Task: estimate the scalar-relativistic Hartree-Fock result for a two-atom system of uncharged Mg and Ga in free space (lowest electronic state found, head-on collision, vs. center-of-mass energy) (remark: not checked against measurements).
Answer: distance of closest approach (at 1 eV) 2.263 Å, distance of closest approach (at 3 eV) 1.919 Å, distance of closest approach (at 10 eV) 1.517 Å, distance of closest approach (at 30 eV) 1.179 Å, distance of closest approach (at 100 eV) 0.893 Å and distance of closest approach (at 300 eV) 0.676 Å

Q: What does scalar-relativistic r2SCAN give for an isolated pair of neutral H and Lu atoms (lowest electronic state found, head-on collision, by centre-of-mass energy) (remark: not checked against measurements)?
A: The distance of closest approach (at 1000 eV) is 0.2205 Å and the distance of closest approach (at 3000 eV) is 0.1266 Å.

Q: What does scalar-relativistic Hartree-Fock give for an isolated pair of neutral Li and N atoms (lowest electronic state found, head-on collision, by centre-of-mass energy) (remark: not checked against measurements)?
A: The distance of closest approach (at 1000 eV) is 0.1463 Å and the distance of closest approach (at 3000 eV) is 0.0684 Å.

Task: estimate the scalar-relativistic Hartree-Fock result for a two-atom system of uncharged S and Ar in free space (lowest electronic state found, head-on collision, vs. center-of-mass energy) (remark: not checked against measurements).
Answer: distance of closest approach (at 1 eV) 2.470 Å, distance of closest approach (at 3 eV) 2.001 Å, distance of closest approach (at 10 eV) 1.516 Å, distance of closest approach (at 30 eV) 1.241 Å, distance of closest approach (at 100 eV) 0.966 Å and distance of closest approach (at 300 eV) 0.688 Å

Q: What does scalar-relativistic ωB97M-V give for a two-atom system of uncharged Ar and W in free space (lowest electronic state found, head-on collision, vs. center-of-mass energy) (remark: not checked against measurements; lacks spin-orbit coupling, which matters here)?
A: The distance of closest approach (at 1 eV) is 2.265 Å, the distance of closest approach (at 3 eV) is 1.951 Å, the distance of closest approach (at 10 eV) is 1.656 Å, the distance of closest approach (at 30 eV) is 1.384 Å and the distance of closest approach (at 100 eV) is 1.084 Å.

Q: What does scalar-relativistic MP2 give for an isolated pair of neutral C and Ar atoms (lowest electronic state found, head-on collision, by centre-of-mass energy) (remark: not checked against measurements)?
A: The distance of closest approach (at 1 eV) is 1.816 Å, the distance of closest approach (at 3 eV) is 1.496 Å, the distance of closest approach (at 10 eV) is 1.204 Å, the distance of closest approach (at 30 eV) is 0.977 Å, the distance of closest approach (at 100 eV) is 0.743 Å and the distance of closest approach (at 300 eV) is 0.510 Å.

Task: estimate the scalar-relativistic CCSD(T) result for a two-atom system of uncharged Ne and Br in free space (lowest electronic state found, head-on collision, vs. center-of-mass energy) (remark: not checked against measurements).
Answer: distance of closest approach (at 1 eV) 2.094 Å, distance of closest approach (at 3 eV) 1.797 Å, distance of closest approach (at 10 eV) 1.456 Å, distance of closest approach (at 30 eV) 1.149 Å, distance of closest approach (at 100 eV) 0.879 Å and distance of closest approach (at 300 eV) 0.667 Å

Task: estimate the scalar-relativistic r2SCAN result for an isolated pair of neutral Cd and Te atoms (lowest electronic state found, head-on collision, by centre-of-mass energy) (remark: not checked against measurements).
Answer: distance of closest approach (at 1 eV) 2.100 Å, distance of closest approach (at 3 eV) 1.970 Å, distance of closest approach (at 10 eV) 1.753 Å, distance of closest approach (at 30 eV) 1.510 Å, distance of closest approach (at 100 eV) 1.233 Å and distance of closest approach (at 300 eV) 0.990 Å